Calculated properties

At the hybrid DFT (HSE06) level, double perovskite Sr2AlTaO6 [Fm-3m] shows an E_form of -3.18 eV per atom. According to hybrid DFT (HSE06), HfGe₄SiN₈ [R3m, No. 160] has a theoretical band gap of 2.76 eV. Measurements on GeO2 (amorphous) find a Poisson's ratio of 0.21, a longitudinal speed of sound of 3.61 km/s (290 K) and a Debye temperature of 309 K (low-temperature limit). Measurements on GeO2 (rutile, P42/mnm) find a transverse speed of sound of 4.902 km/s (293 K, Hill average of single-crystal elastic constants, ultrasonic pulse). According to DFT (r2SCAN), α-cristobalite germanium oxide [P4₁2₁2, No. 92] has a c44 of 43.42 GPa, a highest Γ-point phonon frequency of the simulation cell of 940.3 1/cm, a Voigt-Reuss-Hill Poisson ratio ν_VRH of 0.024, a longitudinal sound velocity v_l (polycrystalline) of 3.472 km s⁻¹, a S-wave velocity of the polycrystalline material of 2.425 km s⁻¹ and a Debye temperature derived from elastic moduli of 320.3 K. According to GFN1-xTB (tight binding), In3P2As [I-4m2] (remark: without LO-TO splitting) has a highest-frequency Γ mode without LO–TO splitting of 339 1/cm. According to hybrid DFT (HSE06), Be₂ZnSSe₂ [Cmc2₁, No. 36] has a lowest zone-centre optic mode frequency (negative when imaginary) of 84.28 1/cm. At the MS1 level, Cs₂PdS₂ [Immm, No. 71] shows a hole effective mass m_h* harmonically averaged over directions of 1.393 mₑ. At the DFT (r2SCAN) level, KAgHfF₆ [P312, No. 149] shows an E_form of -3.21 eV per atom. At the DFT (PBEsol) level, NbVRh₂Pt₂Zn₂ [C222, No. 21] (remark: without LO-TO splitting) shows a highest-frequency Γ mode without LO–TO splitting of 264 1/cm. At the DFT (r2SCAN) level, BGaAl₃As₅ [Imm2, No. 44] shows a volume of 21.0 Å^3/atom. According to SG4, BeAgAuGeS₄ [I4̄, No. 82] (remark: without LO-TO splitting) has a highest-frequency Γ mode without LO–TO splitting of 565 1/cm. According to DFT (r2SCAN), CoPdSi₂ [Pmc2₁, No. 26] (constrained to the IrPdSi₂ lattice) has an electron-phonon mass enhancement parameter λ of 0.344 and an electronic MFP λ_e (T = 300 K) of 6.739 nm. According to DFT (r2SCAN), Ti2Ag3 [C2/m] has a theoretical density of 8.104 g/cm³, an average nearest-neighbour interatomic distance of 2.868 angstrom, a lattice parameter a of 9.127 angstrom, a conventional unit cell angle β of 133.9 deg and a mean Ag-site bond distance (CN = 12) of 2.897 angstrom. At the DFT (r2SCAN) level, Ta5Mo [C2/m] (on the lattice of V5Mo) (remark: without LO-TO splitting) shows a highest-frequency Γ mode without LO–TO splitting of 308 1/cm. According to DFT (PBEsol), LuCoC [P4₂/mmc, No. 131] has a near-Fermi-level density of states (DOS, window half-width ≈ 0.4 eV) of 0.638 states/eV per atom, a near-E_F spin polarization of -21.19 %, a highest Γ-point phonon frequency of the simulation cell of 903.7 1/cm and a maximum atom-resolved spin moment of 0.376 Bohr magnetons. At the DFT (r2SCAN) level, YBaCuFeO₅ [P4mm, No. 99] ([001] axis strained uniaxially by -1%) (remark: not the ground state) shows a volume of 12.8 Å^3/atom. According to hybrid DFT (HSE06), InAlGaP₂Sb [Cm, No. 8] has a theoretical band gap of 0.28 eV. At the MACE-MPA-0 (machine-learned potential) level, NaBaBiWO₆ [F4̄3m, No. 216] (remark: without LO-TO splitting) shows a highest-frequency Γ mode without LO–TO splitting of 831 1/cm. According to PBEsol+D3, K₄AuI₂Cl [P2/m, No. 10] (remark: doubtful) has a CBM effective mass of 0.66 mₑ. At the DFT (r2SCAN) level, Cu2MgSiTe4 [I-42m] shows a CBM effective mass of 0.35 mₑ. According to PET-OMat-S (machine-learned potential), rock-salt CaTe [Fm-3m] (-3.6% biaxial strain in the (001) plane) has a strain energy of 28.00 meV atom⁻¹ and an average in-plane stress (tensile positive) of -4.135 GPa. According to hybrid DFT (HSE06), K₃LuBrCl₅ [P1, No. 1] (remark: without LO-TO splitting) has a highest-frequency Γ mode without LO–TO splitting of 261 1/cm. At the WC level, Ir2PtZn4 [Cmmm] shows a near-Fermi-level density of states (DOS, window half-width ≈ 0.2 eV) of 0.425 states/eV per atom. At the DFT (r2SCAN) level, GaAlB3N5 [R3m] shows a hole effective mass m_h* harmonically averaged over directions of 0.950 mₑ. According to optB86b-vdW, MgRh₃B [P6₃/mmc, No. 194] has a near-Fermi-level density of states (DOS, window half-width ≈ 0.2 eV) of 0.822 states/eV per atom. According to DFT (PBEsol), CsRbLa₂O₄ [P6̄m2, No. 187] has an orientationally averaged refractive index in the long-wavelength limit of 2.012 and a refractive index difference n_e − n_o of -0.119. According to DFT (PBEsol), SrBe₂PAs [I4mm, No. 107] has a bulk modulus K of 71 GPa. According to vdW-DF2, Cu5Ga [Cmmm] has a near-Fermi-level density of states (DOS, window half-width ≈ 0.2 eV) of 0.315 states/eV per atom. According to SevenNet-l3i5 (machine-learned potential), La₂RhGa [Amm2, No. 38] (remark: doubtful: it relaxed to a cell whose proportions differ from the given one's by over 8%) has a lowest zone-centre optic mode frequency (negative when imaginary) of 56.61 1/cm. According to DFT (r2SCAN), BeCdGeS₂O₂ [C2, No. 5] has an orientationally averaged electronic relative permittivity ε_r,∞ of 4.791 and an orientationally averaged refractive index in the long-wavelength limit of 2.189. At the BEEF-vdW level, Na₂BaS₂ [I4/mmm, No. 139] shows a bulk modulus K of 34 GPa. According to DFT (PBEsol), Hf₂GaN [P6₃/mmc, No. 194] ([11̄00] axis strained uniaxially by +0.5%) has a lowest zone-centre optic mode frequency (negative when imaginary) of 57.63 1/cm. According to CHGNet 0.3.0 (machine-learned potential), In₃AlAs₃Sb [Pmm2, No. 25] (remark: without LO-TO splitting) has a highest-frequency Γ mode without LO–TO splitting of 239 1/cm.